DFT results

MgAgZn [Imma] was studied in r²SCAN, where its Drude plasma frequency equals 6.51 eV, its rms electron group velocity at E_F equals 10.4 ×10⁵ m/s, its ρ_0λ product equals 13.1 ×10⁻¹⁶ Ω m², its smallest intraband plasma frequency equals 5.93 eV, its highest plasma frequency ω_p in any direction equals 6.95 eV and its best-axis ρλ equals 11.4 ×10⁻¹⁶ Ω m².
Hf3MnRu2 [P4/mmm] was studied in r²SCAN, where its resistivity–mean free path product along the worst axis equals 76.7 ×10⁻¹⁶ Ω m².
Within r2SCAN+U, Ba2YWO6 [R-3m] is found to have an energy above the hull (EAH) of 1 meV per atom and a theoretical density of 7.16 g/cm³.
CoNi5 [P4/mmm] was studied in r²SCAN, where its CIE L* equals 86, its CIELAB a* equals 0.00, its b* coordinate in CIELAB colour space equals -1 and its CIELAB chroma C* equals 1.
C14H10ClNO6 [P-1] was studied in r2SCAN+rVV10, where its Cl quadrupolar coupling constant C_Q (absolute value) equals 69.3 MHz and its highest Cl NQR frequency equals 34.7 MHz.
BaNi2Sn2O7 [I4/mmm] was studied in r2SCAN+U, where its enthalpy of formation equals -1.9 eV per atom.
Mg11Ni4Ga9 [Cmmm] was studied in r²SCAN, where its electronic density of states at the Fermi level N(E_F) equals 0.37 per eV per atom.
Ca3Ga2As4 [C2/c] was studied in r²SCAN, where its electron effective mass along b equals 0.38 m₀, its electron effective mass perpendicular to the bc plane equals 0.50 m₀ and its electron effective mass along c equals 0.61 m₀.
AgRh4Te8 [F-43m] was studied in r2SCAN+rVV10, where its electronic density of states at the Fermi level N(E_F) equals 0.57 per eV per atom.
LiMn2O2(PO4)2 [P1] was studied in r2SCAN+U shifted to the HSE06 gap, where its long-wavelength index of refraction equals 2.14, its high-frequency dielectric constant equals 4.56, its real refractive index (589 nm) equals 2.31, its static electronic birefringence equals 0.302, its refractive-index anisotropy at 589 nm equals 0.505 and its direct absorption edge (α = 1 μm⁻¹) equals 2.68 eV.
ScCoGa5 [P4/mmm] was studied in r²SCAN, where its electronic density of states at the Fermi level N(E_F) equals 0.29 per eV per atom.
MgPtCu2 [P4/mmm] was studied in r²SCAN, where its Fermi-level DOS including spin-orbit effects equals 0.20 per eV per atom and its cohesive energy with SOC equals 4.04 eV per atom.
Within r²SCAN, LaTiN2 [Pmmn] is found to have a resistivity–mean free path product along the worst axis of 21.2 ×10⁻¹⁶ Ω m².
Pt2Zn2Ga [P-3m1] was studied in r²SCAN, where its wavelength of the reflectance dip equals 570 nm and its reflectance at the dip minimum equals 43 %.
Hf3Ru4Zn [P4/mmm] was studied in r²SCAN, where its absorptive part of the interband relative permittivity at 0.5 eV equals 33, its absorptive part of the interband relative permittivity at 0.75 eV equals 17, its absorptive part of the interband relative permittivity at 1 eV equals 10, its absorptive part of the interband relative permittivity at 1.25 eV equals 12, its absorptive part of the interband relative permittivity at 1.5 eV equals 15 and its absorptive part of the interband relative permittivity at 2 eV equals 21.
La8Ag [I4/mmm] was studied in r²SCAN, where its real part of the dielectric function at 633 nm equals -20 and its imaginary part of the dielectric constant at a wavelength of 633 nm equals 23.